Within RPBE, Ru/Ta(110) (single adatom, 1.5% biaxial tensile strain) (remark: not checked against measurements) is found to have a hopping diffusion barrier in the easiest direction of 0.669 eV.
Butanoic acid adsorbed on bare TiN(100) (1.16 nm² cell, gas at 10 Pa) was studied in transition-state theory on rev-vdW-DF2//r2SCAN+rVV10 (remark: not checked against measurements), where its log10 of the equilibrium fractional coverage by the intact molecule, ignoring reactions (250 °C) equals -3.0.
Within r2SCAN+rVV10, wz-GaN alloyed with As at an anion fraction of 8.33% (no external stress, supercell composition Ga$_{48}$N$_{44}$As$_4$) is found to have a mean Born effective charge of Ga (perpendicular to c) of 2.65 e, a mean Born effective charge of Ga (along c) of 2.84 e, a mean Born effective charge of N (perpendicular to c) of -2.76 e, a mean Born effective charge of N (along c) of -2.90 e, a mean Born effective charge of As (perpendicular to c) of -1.48 e and a mean Born effective charge of As (along c) of -2.12 e.
Within rev-vdW-DF2, Ru(10$\bar{1}$1) bearing an acac adlayer (0.93 nm² cell, acac: acetylacetonate) (remark: at best metastable in rev-vdW-DF2; a forced packing, past saturation) is found to have a work function (5.4 per nm²) of 4.82 eV and a mean Bader charge per adsorbate (5.4 per nm²) of -0.61 e.
Within DFT-PBEsol, Al on Si's site in a stack of amorphous SiO2 between Ru(0001) electrodes with 1.1 more O per nm² (2.6 Å from the electrode's outer plane at interface 1, at a site bonded to 4 O, 10.5×10¹³ per cm²) (remark: one site in one model; not checked against measurements) is found to have a formation energy at the electrode's Fermi level (against fcc Al and Si) of -0.35 eV.
A C atom occupying a N lattice site in beta-silicon nitride (space group P6$_3$/m) (most stable geometry for each charge state) was studied in hybrid DFT (HSE06) (remark: not checked against measurements), where its transition level above valence band (+1/0) equals 1.14 eV, its pressure coefficient of the transition level's height above the valence band (+1/0) equals 17 meV/GPa and its pressure coefficient of the transition level's depth below the conduction band (+1/0) equals -3 meV/GPa.
A Zn atom (bonded to 4 O; 3.81 Å from the defect) at an O vacancy holding one H (charge +1; as H on metal; the missing O was bonded to 1 In and 3 Ga; nearest metals Ga at 2.0 Å, Ga at 2.3 Å, Ga at 2.4 Å, In at 2.5 Å and Ga at 3.7 Å) in InGaZnO$_4$ (amorphous) was studied in LAK on r2SCAN geometries (remark: such values missed their lab check; a learned potential made the glass), where its quadrupole coupling C_Q of ⁶⁷Zn equals -22.0 MHz.
The metal atom (of those within 4 Å) whose 1s level changes most at interstitial H (charge +1) in amorphous In-Ga oxide (In:Ga = 1:2) was studied in LAK ΔSCF on r2SCAN geometries (remark: not checked against measurements; a learned potential made the glass; some sites include a lasting rearrangement of the glass), where its scatter (1σ) of the core-level Ga 2p binding-energy shift (over 7 sites where that is Ga) equals 0.23 eV.
A surface O atom (bonded to 2 Ir; level with the surface's top heavy atom; one of 6 alike) of IrO$_2$(110) (clean surface) was studied in r2SCAN+rVV10 (remark: the thin slab distorts), where its bond length O-Ir equals 1.96 Å.
An In atom (neighbours O at 2.07, 2.11, 2.12, 2.20 and 2.37 Å; nearest metal Zn at 3.02 Å; 2.43 Å from the defect) at an O vacancy (charge +1; the missing O was bonded to 4 In; nearest metals In at 1.9 Å, In at 2.2 Å, In at 2.3 Å, In at 2.4 Å and Ga at 3.4 Å) in amorphous indium gallium zinc oxide with an atomic ratio of In:Ga:Zn = 3:1:2 was studied in DFT (r2SCAN) (remark: not checked against measurements; a learned potential made the glass; it may ionize in a larger cell; this method's Ga and In couplings were 30 to 70% too small in two measured radicals; the isotropic part lacks core polarization), where its isotropic ¹¹⁵In hyperfine coupling equals 314 MHz, its principal ¹¹⁵In hyperfine value (smallest in size) equals 303 MHz, its principal ¹¹⁵In hyperfine value (middle in size) equals 304 MHz and its principal ¹¹⁵In hyperfine value (largest in size) equals 335 MHz.
one Ca atom on defect-free freestanding single-layer 1H-WSe$_2$ was studied in rev-vdW-DF2 on r2SCAN+rVV10 geometries (remark: not checked against measurements), where its barrier to pass through the sheet from where it lands equals 4.34 eV.
Within ωB97M-V//ωB97X-D3(BJ), ion-pair production in the gas phase (e + FeO(OH) → Fe(OH)⁺ + O⁻ + e) (remark: not checked against measurements; unsure, as CCSD(T) disagrees; a ground state's spin is unsure) is found to have a thermochemical threshold energy at 0 K of 10.32 eV.
Within harmonic transition-state theory on rev-vdW-DF2, dissociation of adsorbed cyclo[CH$_2$CH$_2$CH$_2$CH$_2$CH] into cyclo[CH$_2$CH$_2$CH$_2$CHCH]* and H* on Ni/Si-terminated NiSi(111) (remark: this method missed its lab check on barriers) is found to have a log10 of the forward rate constant in s⁻¹ (200 °C) of 0.7, a log10 of the forward rate constant in s⁻¹ (300 °C) of 2.8, a log10 of the forward rate constant in s⁻¹ (400 °C) of 4.4 and a log10 of the backward rate constant in s⁻¹ (300 °C, per site at unit coverages) of 0.6.
The band of the twist of CH2 bonded to C and N (mixed with the wag of CH2 bonded to C and N; the higher in wavenumber of 2 such; one mode per cell) at the reacting site after the step O-H* + Hf(NEtMe)4 → O-Hf(NEtMe)3* + HNEtMe on fully passivated Ge(100)-2×1 with one OH on each dimer atom along one side of the row and one H on each along the other (slab model with a cell area of 1.3 nm²) was studied in r2SCAN+rVV10 (remark: not checked against measurements; this method's intensities are noisy on Si and Ge, and weak ones by twofold or more; the product may have lower forms), where its infrared intensity (per cell, field normal to the surface) equals 8.5 km/mol.
Within DFT (r2SCAN), wurtzite AlN co-doped with Ca (12.5% of cation sites) and Zr (12.5% of cation sites) (zero pressure, single Al$_{36}$Ca$_6$Zr$_6$N$_{48}$ SQS realization, uniform (no nucleation or domain walls) switching through the layered hexagonal structure) (remark: not checked against measurements) is found to have a switching barrier of 180.0 meV per formula unit, an energy of the reversed state relative to the start, with the dopants left in place of -9.2 meV per formula unit and a spontaneous polarization (half the charge switched along c) of 115.4 μC/cm².
Within harmonic transition-state theory on optB88-vdW//rev-vdW-DF2, the reaction Al(CH3)3I* → Al(CH3)3* + I* on Mo(110) (remark: the same calculation in rev-vdW-DF2 missed its lab check on barriers; further bonds break past the saddle) is found to have a log10 of the backward rate constant in s⁻¹ (300 °C, per site at unit coverages) of 4.3.
Within scalar-relativistic r2SCAN, the isolated neutral Cu–Ga diatomic system (ΔE = E$_{pair}$ − ΣE_atom, lowest electronic state identified) (remark: not checked against measurements) is found to have an interaction energy (2 Å apart) of -1.915 eV.
one Rh atom on free-standing monolayer 1H-MoS2 with one Mo vacancy was studied in RPBE on r2SCAN+rVV10 geometries (remark: not checked against measurements; a trap on the path costs more to leave; assumes that the spin changes freely; leaving the opening costs more), where its barrier to pass through the sheet from where it lands equals 0.12 eV.
An O atom (bonded to 2 In and 3 Zn; 3.07 Å from the defect) at interstitial H (charge +1; as a hydroxyl; nearest metals Zn at 2.5 Å, In at 2.5 Å, In at 2.7 Å, In at 2.7 Å and In at 2.8 Å) in amorphous indium zinc oxide with an atomic In:Zn ratio of 1:2 was studied in LAK on r2SCAN geometries (remark: such values missed their lab check; a learned potential made the glass), where its quadrupole coupling C_Q of ¹⁷O equals 2.51 MHz.
the dissociation of an isolated CF$_3$CH$_2$CHF$_2$ molecule into CHF$_2$CHCF$_3$ and H⁻ upon capture of a free electron (parent molecule: 1,1,1,3,3-pentafluoropropane) was studied in CCSD(T)//ωB97X-D3(BJ) (remark: not checked against measurements), where its thermochemical threshold energy at 0 K equals 3.75 eV.
Within rev-vdW-DF2, Cu(111) slab with a NH$_2$ adsorbate layer (periodic surface cell of 0.9 square nanometres) (remark: lies above a mixture of thinner and denser layers in rev-vdW-DF2) is found to have a mean formation energy per adsorbate (10.0 per nm², against NH3(g) and H2(g)) of 0.24 eV.
H$_2$-adsorbed hydroxylated α-Al$_2$O$_3$ (0001) surface, 15.3 bridging OH groups/nm² (molecular adsorption, coverage 0.73 nm⁻²) was studied in r2SCAN+rVV10, where its deformation energy of the surface equals 0.00 eV, its deformation energy of the adsorbate equals 0.00 eV, its interaction energy of the deformed adsorbate and surface equals -0.09 eV, its nonlocal dispersion term of the adsorption energy equals -0.04 eV, its zero-point energy change on adsorption equals 0.07 eV and its highest harmonic wavenumber of the adsorbate equals 4327 cm-1.
The reaction O-H* + (O)2Hf(NEtMe)2* → (O)3Hf(NEtMe)* + HNEtMe (later ligand exchange; following O-H* + Hf(NEtMe)4 → O-Hf(NEtMe)3* + HNEtMe and then O-H* + O-Hf(NEtMe)3* → (O)2Hf(NEtMe)2* + HNEtMe; the grafted Hf is bonded to two O of the surface) on amorphous SiO$_2$ surface bearing 4.1 OH groups per nm² (1.45 nm² simulation cell) was studied in rev-vdW-DF2//r2SCAN+rVV10 (remark: not checked against measurements; one patch of a glass that a learned potential made), where its reaction energy (to the separated products, at the best site found) equals 0.14 eV.
Within LAK + defect scattering theory, off-center Cl on W's site in Al5W (space group P6322) (remark: not checked against measurements; only the initial slope, as a whole at.% may add far less) is found to have a residual resistivity in the dilute limit (averaged over directions) of 97.2 μΩ cm per at.%.
Within r2SCAN+rVV10, a suspended 8-cation-layer-thick TiO$_2$ membrane cut parallel to the (100) plane of anatase (I41/amd) (4 adsorbed HCl per face in a 2×1 cell (72 Å²)) (remark: not checked against measurements) is found to have a mean bond length of O bound to 3 cations (at the surface) of 1.96 Å, a mean Bader charge of O bound to 3 cations (at the surface) of -1.17 e, a mean bond length of OH bound to 2 cations (at the surface) of 1.99 Å, a mean Bader charge of OH bound to 2 cations (at the surface) of -0.60 e, a mean bond length of H2O bound to 1 cation (at the surface) of 2.14 Å and a mean Bader charge of H2O bound to 1 cation (at the surface) of 0.05 e.
The reaction Hf-O + HF → Hf-F + H-O of one molecule with one Hf-O bond in amorphous phase of HfO$_2$ (at one representative 2.17 Å Hf–O bond, attacked Hf coordinated by 7 O, leaving O by 4 Hf at 101°, 106° and 130° to that bond) was studied in r2SCAN+rVV10 (remark: a learned potential made the glass; other bonds change too; the molecule splits at another bond first; the attacked bond doesn't fully break), where its zero-point correction to the reaction energy (from the free gas and the empty glass) equals 0.13 eV.
the gas-phase reaction AlH2(NMe2) → AlH + HNMe2 was studied in transition-state theory on ωB97M(2)//PBE0-D3(BJ) (remark: not checked against measurements; the program warned about an electronic state), where its log10 of the high-pressure rate constant in s⁻¹ (200 °C) equals -18.2, its log10 of the high-pressure rate constant in s⁻¹ (300 °C) equals -12.6 and its log10 of the high-pressure rate constant in s⁻¹ (400 °C) equals -8.7.
the aqueous conversion of [Zn(NO3)2(H2O)4] (octahedral, singlet, ligand bound by 2 O) to [Zn(NO3)2(H2O)3] (octahedral, singlet, ligand bound by 3 O) (balanced by liquid water; ligand, in any protonation state: nitrate) was studied in r2SCAN-D4/SMD//B3LYP-D4 with no outer waters (remark: not checked against measurements), where its standard Gibbs energy change at 25 °C equals 2.4 kJ/mol.
Within one-shot HSE06 on r2SCAN+rVV10 orbitals and geometries, a free-standing β-Ga$_2$O$_3$ (100) slab (C2/m phase) with 6 cation layers (orientation referred to a 12.2 Å × 3.0 Å × 5.8 Å cell, 2×1 periodic cell, after adsorption of 2 H$_2$O per 35 Å² on each face) (remark: not checked against measurements; sensitive to the arrangement of H) is found to have a change in ionisation energy from the bare film (from the bulk band edge, mean of both faces) of -1.11 eV.
Within transition-state theory on rev-vdW-DF2//r2SCAN+rVV10, the reaction O-H* + Hf(MeCp)2Me(OMe) → O-Hf(MeCp)2Me* + MeOH (Hf(MeCp)2Me(OMe) = methoxo(methyl)bis(methylcyclopentadienyl)hafnium) on hydroxylated monoclinic ZrO2(-111), with 4.5 bridging OH per nm² (1.33 nm² cell, gas at 10 Pa) (remark: this method missed its lab check on sticking probabilities; a lower path may exist; includes a rearrangement of the surface) is found to have a log10 of the net rate per site in s⁻¹, ignoring competing reactions (150 °C) of 3.5, a log10 of the net rate per site in s⁻¹, ignoring competing reactions (250 °C) of 2.1, a log10 of the net rate per site in s⁻¹, ignoring competing reactions (350 °C) of 1.1 and a log10 of the net rate per site in s⁻¹, ignoring competing reactions (450 °C) of 0.4.
Within hybrid DFT (HSE06), an In atom occupying a Ba lattice site in rhombohedral barium titanate (remark: a charge may not be stable; this method missed its lab check on levels) is found to have an emission width at 300 K (hole capture at charge 0) of 0.64 eV.
Within DFT (LDA), monoclinic (P21/c) Hf0.5Zr0.5O2 with Ge on 6.25% of the cation sites (clamped to the polar phase's (111) plane at -2% biaxial strain, in its own lowest orientation, one quasi-random Hf15Zr15Ge2O64 cell) (remark: not checked against measurements; the monoclinic phase is strongly distorted) is found to have a shortest edge of the pseudocubic cell of 4.986 Å, a middle edge of the pseudocubic cell of 5.093 Å and a longest edge of the pseudocubic cell of 5.287 Å.